First-principles data

Within DFT-r2SCAN, GaTi3C [Cmcm] is found to have a density of 5.33 g/cm³, an energy above competing phases of -41 meV/atom, a cohesive energy of 5.66 eV/atom and a states at Fermi level of 0.63 per eV per atom.
Ti3CBi [Cmcm] was studied in DFT-r2SCAN, where its density equals 7.49 g/cm³, its energy above competing phases equals -7 meV/atom, its cohesive energy equals 5.37 eV/atom and its states at Fermi level equals 0.58 per eV per atom.